## hexagonal Al₃Ir₂La (space group P6/mmm)
MACE-MPA-0 (machine-learned potential) results
bulk elastic modulus: 120 GPa

## hexagonal CeTeH (space group P6₃/mmc)
PBEsol results
bulk elastic modulus: 67 GPa

## tetragonal CuTaHf (space group I4mm)
PBEsol results
bulk elastic modulus: 160 GPa

## rhombohedral Ga₇N₃Sb₄ (space group R3)
PET-OMat-S (machine-learned potential) results
bulk elastic modulus: 70 GPa

## cubic InAg₂Hf (space group Fm3̄m)
PBEsol results
bulk elastic modulus: 124 GPa

## trigonal Mg₄Hg₂SeTe₅ (space group P3m1)
MACE-MPA-0 (machine-learned potential) results
bulk elastic modulus: 34 GPa

## tetragonal SnGdN (space group P4/nmm)
MACE-MPA-0 (machine-learned potential) results
bulk elastic modulus: 31 GPa

## rhombohedral Sn₄NiPd (space group R3̄m)
PET-OMat-S (machine-learned potential) results
bulk elastic modulus: 74 GPa

## triclinic K₄ICl₇ (space group P1)
PBEsol results
bulk elastic modulus: 11 GPa

## TiTaAgC (space group R3m)
PBEsol results
bulk elastic modulus: 165 GPa

## cubic Ni₂TiMg (space group Fm3̄m)
PET-OMat-S (machine-learned potential) results
bulk elastic modulus: 125 GPa

## AuGaTe2 (space group I-42d)
PET-OMat-S (machine-learned potential) results
bulk elastic modulus: 43 GPa